{"formula": "CaGe2IrRu", "sg": "I-4m2", "case": "99Ru Mössbauer spectrum", "xc": "r2SCAN", "Ru isomer shift relative to Ru metal [mm/s]": -0.53, "Ru quadrupole coupling constant [mm/s]": 0.17, "main component V_zz of the EFG tensor at Ru [×10²¹ V/m²]": 2.24, "asymmetry parameter of the electric field gradient at Ru": 0.00}
{"formula": "Cs3F6Ru", "sg": "C2/m", "case": "99Ru Mössbauer spectrum", "xc": "r2SCAN", "Ru isomer shift relative to Ru metal [mm/s]": -0.76, "Ru quadrupole coupling constant [mm/s]": 1.52, "main component V_zz of the EFG tensor at Ru [×10²¹ V/m²]": 19.6, "asymmetry parameter of the electric field gradient at Ru": 0.62}
{"formula": "Ni2RuSc3", "sg": "P4/mmm", "case": "99Ru Mössbauer spectrum", "xc": "r2SCAN", "Ru isomer shift relative to Ru metal [mm/s]": -0.06, "Ru quadrupole coupling constant [mm/s]": 0.35, "main component V_zz of the EFG tensor at Ru [×10²¹ V/m²]": 4.47, "asymmetry parameter of the electric field gradient at Ru": 0.00}
{"formula": "Rh4RuSc5", "sg": "P4/mmm", "case": "99Ru Mössbauer spectrum", "xc": "r2SCAN", "Ru isomer shift relative to Ru metal [mm/s]": -0.11, "Ru quadrupole coupling constant [mm/s]": 0.25, "main component V_zz of the EFG tensor at Ru [×10²¹ V/m²]": 3.27, "asymmetry parameter of the electric field gradient at Ru": 0.00}
{"formula": "V3CoRu2", "sg": "P4/mmm", "case": "99Ru Mössbauer spectrum", "xc": "r2SCAN", "Ru isomer shift relative to Ru metal [mm/s]": 0.11, "Ru quadrupole coupling constant [mm/s]": 0.06, "main component V_zz of the EFG tensor at Ru [×10²¹ V/m²]": 0.75, "asymmetry parameter of the electric field gradient at Ru": 0.00}
{"formula": "Hf3Ni2Ru", "sg": "P4/mmm", "case": "99Ru Mössbauer spectrum", "xc": "r2SCAN", "Ru isomer shift relative to Ru metal [mm/s]": -0.02, "Ru quadrupole coupling constant [mm/s]": 0.10, "main component V_zz of the EFG tensor at Ru [×10²¹ V/m²]": 1.34, "asymmetry parameter of the electric field gradient at Ru": 0.00}
{"formula": "CaYRu2Si2", "sg": "P4mm", "case": "99Ru Mössbauer spectrum", "xc": "r2SCAN", "Ru isomer shift relative to Ru metal [mm/s]": -0.30, "Ru quadrupole coupling constant [mm/s]": 0.67, "main component V_zz of the EFG tensor at Ru [×10²¹ V/m²]": 8.61, "asymmetry parameter of the electric field gradient at Ru": 0.13}
{"formula": "CuRu2Y4Zn", "sg": "R-3m", "case": "99Ru Mössbauer spectrum", "xc": "r2SCAN", "Ru isomer shift relative to Ru metal [mm/s]": 0.08, "Ru quadrupole coupling constant [mm/s]": -0.01, "main component V_zz of the EFG tensor at Ru [×10²¹ V/m²]": -0.115, "asymmetry parameter of the electric field gradient at Ru": 0.00}
{"formula": "GaIrRuSi", "sg": "F-43m", "case": "99Ru Mössbauer spectrum", "xc": "r2SCAN", "Ru isomer shift relative to Ru metal [mm/s]": -0.61, "Ru quadrupole coupling constant [mm/s]": 0.00}
{"formula": "In5La4Ru2", "sg": "P2/m", "case": "99Ru Mössbauer spectrum", "xc": "r2SCAN", "Ru isomer shift relative to Ru metal [mm/s]": -0.04, "Ru quadrupole coupling constant [mm/s]": 0.79, "main component V_zz of the EFG tensor at Ru [×10²¹ V/m²]": 10.2, "asymmetry parameter of the electric field gradient at Ru": 0.91}
{"formula": "MoRuSi", "sg": "Pnma", "case": "99Ru Mössbauer spectrum", "xc": "r2SCAN", "Ru isomer shift relative to Ru metal [mm/s]": -0.19, "Ru quadrupole coupling constant [mm/s]": 0.12, "main component V_zz of the EFG tensor at Ru [×10²¹ V/m²]": 1.61, "asymmetry parameter of the electric field gradient at Ru": 0.65}
{"formula": "FeHf2Ru", "sg": "P4/mmm", "case": "99Ru Mössbauer spectrum", "xc": "r2SCAN", "Ru isomer shift relative to Ru metal [mm/s]": 0.06, "Ru quadrupole coupling constant [mm/s]": 0.00}
{"formula": "As4La2Pt3Ru", "sg": "P-4m2", "case": "99Ru Mössbauer spectrum", "xc": "r2SCAN", "Ru isomer shift relative to Ru metal [mm/s]": -0.72, "Ru quadrupole coupling constant [mm/s]": -0.46, "main component V_zz of the EFG tensor at Ru [×10²¹ V/m²]": -5.92, "asymmetry parameter of the electric field gradient at Ru": 0.00}
{"formula": "GaIrRuTi", "sg": "F-43m", "case": "99Ru Mössbauer spectrum", "xc": "r2SCAN", "Ru isomer shift relative to Ru metal [mm/s]": -0.46, "Ru quadrupole coupling constant [mm/s]": 0.00}
{"formula": "Ga2LaRuZn", "sg": "P4/mmm", "case": "99Ru Mössbauer spectrum", "xc": "r2SCAN", "Ru isomer shift relative to Ru metal [mm/s]": -0.23, "Ru quadrupole coupling constant [mm/s]": -0.05, "main component V_zz of the EFG tensor at Ru [×10²¹ V/m²]": -0.61, "asymmetry parameter of the electric field gradient at Ru": 0.00}
{"formula": "CeCu2O10RuSr2Y", "sg": "I4mm", "case": "99Ru Mössbauer spectrum", "xc": "r2SCAN", "Ru isomer shift relative to Ru metal [mm/s]": 0.02, "Ru quadrupole coupling constant [mm/s]": -0.91, "main component V_zz of the EFG tensor at Ru [×10²¹ V/m²]": -11.7, "asymmetry parameter of the electric field gradient at Ru": 0.00}
{"formula": "Ca2TiRuO6", "sg": "P21/c", "case": "99Ru Mössbauer spectrum", "xc": "r2SCAN", "Ru isomer shift relative to Ru metal [mm/s]": -0.23, "Ru quadrupole coupling constant [mm/s]": -0.20, "main component V_zz of the EFG tensor at Ru [×10²¹ V/m²]": -2.58, "asymmetry parameter of the electric field gradient at Ru": 0.26}
{"formula": "AsRuTa", "sg": "P-6m2", "case": "99Ru Mössbauer spectrum", "xc": "r2SCAN", "Ru isomer shift relative to Ru metal [mm/s]": -0.30, "Ru quadrupole coupling constant [mm/s]": 0.08, "main component V_zz of the EFG tensor at Ru [×10²¹ V/m²]": 1.00, "asymmetry parameter of the electric field gradient at Ru": 0.00}
{"formula": "AcRu2U", "sg": "R-3m", "case": "99Ru Mössbauer spectrum", "xc": "r2SCAN", "Ru isomer shift relative to Ru metal [mm/s]": -0.05, "Ru quadrupole coupling constant [mm/s]": -0.60, "main component V_zz of the EFG tensor at Ru [×10²¹ V/m²]": -7.75, "asymmetry parameter of the electric field gradient at Ru": 0.00}
{"formula": "AlRu2Zr", "sg": "Fm-3m", "case": "99Ru Mössbauer spectrum", "xc": "r2SCAN", "Ru isomer shift relative to Ru metal [mm/s]": -0.32, "Ru quadrupole coupling constant [mm/s]": 0.00}
{"formula": "Pt2RuTa3", "sg": "Pmma", "case": "99Ru Mössbauer spectrum", "xc": "r2SCAN", "Ru isomer shift relative to Ru metal [mm/s]": -0.01, "Ru quadrupole coupling constant [mm/s]": -0.47, "main component V_zz of the EFG tensor at Ru [×10²¹ V/m²]": -6.03, "asymmetry parameter of the electric field gradient at Ru": 0.12}
{"formula": "RuRhGaSi", "sg": "F-43m", "case": "99Ru Mössbauer spectrum", "xc": "r2SCAN", "Ru isomer shift relative to Ru metal [mm/s]": -0.58, "Ru quadrupole coupling constant [mm/s]": 0.00}
{"formula": "AgBa3O9Ru2", "sg": "P-3m1", "case": "99Ru Mössbauer spectrum", "xc": "r2SCAN", "Ru isomer shift relative to Ru metal [mm/s]": 0.07, "Ru quadrupole coupling constant [mm/s]": 0.08, "main component V_zz of the EFG tensor at Ru [×10²¹ V/m²]": 1.02, "asymmetry parameter of the electric field gradient at Ru": 0.00}
{"formula": "FrRuF6", "sg": "R-3m", "case": "99Ru Mössbauer spectrum", "xc": "r2SCAN", "Ru isomer shift relative to Ru metal [mm/s]": 0.08, "Ru quadrupole coupling constant [mm/s]": -0.04, "main component V_zz of the EFG tensor at Ru [×10²¹ V/m²]": -0.55, "asymmetry parameter of the electric field gradient at Ru": 0.00}
{"formula": "CeRu2Si2", "sg": "I4/mmm", "case": "99Ru Mössbauer spectrum", "xc": "r2SCAN", "Ru isomer shift relative to Ru metal [mm/s]": -0.27, "Ru quadrupole coupling constant [mm/s]": 0.36, "main component V_zz of the EFG tensor at Ru [×10²¹ V/m²]": 4.71, "asymmetry parameter of the electric field gradient at Ru": 0.00}
{"formula": "Be2Ru2Sc", "sg": "P4/mbm", "case": "99Ru Mössbauer spectrum", "xc": "r2SCAN", "Ru isomer shift relative to Ru metal [mm/s]": -0.29, "Ru quadrupole coupling constant [mm/s]": -0.63, "main component V_zz of the EFG tensor at Ru [×10²¹ V/m²]": -8.08, "asymmetry parameter of the electric field gradient at Ru": 0.55}
{"formula": "CoRuSc", "sg": "Imma", "case": "99Ru Mössbauer spectrum", "xc": "r2SCAN", "Ru isomer shift relative to Ru metal [mm/s]": 0.24, "Ru quadrupole coupling constant [mm/s]": -0.16, "main component V_zz of the EFG tensor at Ru [×10²¹ V/m²]": -2.02, "asymmetry parameter of the electric field gradient at Ru": 0.95}
{"formula": "LaMg3Ru", "sg": "P21/m", "case": "99Ru Mössbauer spectrum", "xc": "r2SCAN", "Ru isomer shift relative to Ru metal [mm/s]": -0.38, "Ru quadrupole coupling constant [mm/s]": 1.18, "main component V_zz of the EFG tensor at Ru [×10²¹ V/m²]": 15.2, "asymmetry parameter of the electric field gradient at Ru": 0.20}
{"formula": "DyO6RuSr2", "sg": "P21/c", "case": "99Ru Mössbauer spectrum", "xc": "r2SCAN", "Ru isomer shift relative to Ru metal [mm/s]": 0.08, "Ru quadrupole coupling constant [mm/s]": 0.04, "main component V_zz of the EFG tensor at Ru [×10²¹ V/m²]": 0.51, "asymmetry parameter of the electric field gradient at Ru": 0.89}
{"formula": "Ru2Sc3Si4", "sg": "C2/m", "case": "99Ru Mössbauer spectrum", "xc": "r2SCAN", "Ru isomer shift relative to Ru metal [mm/s]": -0.21, "Ru quadrupole coupling constant [mm/s]": 0.39, "main component V_zz of the EFG tensor at Ru [×10²¹ V/m²]": 5.07, "asymmetry parameter of the electric field gradient at Ru": 0.32}
{"formula": "Hf6RuSi2", "sg": "P-62m", "case": "99Ru Mössbauer spectrum", "xc": "r2SCAN", "Ru isomer shift relative to Ru metal [mm/s]": 0.30, "Ru quadrupole coupling constant [mm/s]": 1.30, "main component V_zz of the EFG tensor at Ru [×10²¹ V/m²]": 16.8, "asymmetry parameter of the electric field gradient at Ru": 0.00}
{"formula": "Ba2CRu2Si2", "sg": "C2/m", "case": "99Ru Mössbauer spectrum", "xc": "r2SCAN", "Ru isomer shift relative to Ru metal [mm/s]": -0.05, "Ru quadrupole coupling constant [mm/s]": 0.29, "main component V_zz of the EFG tensor at Ru [×10²¹ V/m²]": 3.74, "asymmetry parameter of the electric field gradient at Ru": 0.88}